DFT results

Compound & Theory & Remark & Reaction energy for separately adsorbed reactants and products [eV] \\
\hline
fragmentation of adsorbed W(CO)$_{2}$ into W(CO) and CO adspecies on Si-terminated t-WSi$_{2}$(112) & rev-vdW-DF2 & this method puts whole depositions too far uphill & 1.36 \\